[r²SCAN] Au2 Cu1 In2 Mg1 Y3 in Amm2: Y-4d N(EF) per eV per Y atom = 0.85, Cu-3d N(EF) per eV per Cu atom = 0.059, Au-5d N(EF) per eV per Au atom = 0.062, In-5s N(EF) per eV per In atom = 0.037, In-5p N(EF) per eV per In atom = 0.47
[r²SCAN] Eu1 Ge2 Na4 S6 in C2: sulfur 3p occupation number per atom = 4.9, sulfur 3p band centre (filled states only, valence band top at zero) = -4.02 eV
[r²SCAN] Hf1 Ti1 Zr2 in I4̄m2: net magnetic moment μ = 0.13 μB/atom
[r²SCAN] Sc3 Y13 in Amm2: Fermi-level density of states = 0.86 per eV per atom
[r²SCAN] Mo2 Pd3 Pt2 in C2/m: Mo-4d N(EF) per eV per Mo atom = 1.01, Pd-4d N(EF) per eV per Pd atom = 0.43, Pt-5d N(EF) per eV per Pt atom = 0.49
[r²SCAN+rVV10 shifted to the HSE06 gap] CdSe6Br2 in C2/m: refractive index along the c axis at 589 nm = 2.73, n(589 nm) for E ⊥ bc = 2.81, refractive index n along [010] at λ = 589 nm = 2.99
[r²SCAN+rVV10] Cs2 Pd1 Po2 in Immm: convex hull distance ΔE_hull = 0.0 meV/atom, atomization energy per atom = 2.98 eV/atom, ρ = 6.52 g/cm³, SOC-corrected formation energy = -0.746 eV/atom
[r²SCAN] Pd2AuSn2 in P3m1: bandwidth of hyperbolic dispersion = 0.00 eV, mean interband ε″ (800–2500 nm) = 32
[r²SCAN+SOC] C₁₈H₂₈N₂Si₂ in P1̄: VB spin splitting = 0.00 meV, k-linear spin-splitting coefficient of the valence band = 0.00 eV Å, CB spin splitting = 0.00 meV, conduction band spin splitting parameter αc = 0.00 eV Å
[r²SCAN+rVV10] Cl3 Sb1 Sr3 in Pm3̄m: computed smallest same-k valence-to-conduction gap with SOC = 1.80 eV
[r²SCAN] indium (In) in Cmcm: imaginary dielectric function ε2 (interband only) at 0.5 eV = 41, imaginary dielectric function ε2 (interband only) at 0.75 eV = 57, imaginary dielectric function ε2 (interband only) at 1 eV = 70, imaginary dielectric function ε2 (interband only) at 1.25 eV = 49, imaginary dielectric function ε2 (interband only) at 1.5 eV = 31, imaginary dielectric function ε2 (interband only) at 2 eV = 15
[r²SCAN] Ba2 Pd3 Sn5 in Ibam: ρ × λ (worst axis) = 30.8 ×10⁻¹⁶ Ω m²
[r²SCAN] CuCdF5 in P-1: m*h (24° off [110]) = 0.93 m_0, m*h (20° off [11̄1̄]) = 3.0 m_0
[r²SCAN] Li1 Nd5 S8 in I4̄: in-plane electron effective mass m*ab = 0.59 m_0, c-axis electron effective mass = 0.82 m_0
[r²SCAN+U] Na2LiTiF6 in P21/c: splitting between the top valence band and the next same-spin band = 0.00 eV
[r²SCAN+rVV10] Al1 Li1 Na2 Sb2 in Ibam: electron effective mass along a = 0.46 m_0, electron m* (∥ b) = 0.52 m_0, c-axis electron effective mass = 0.87 m_0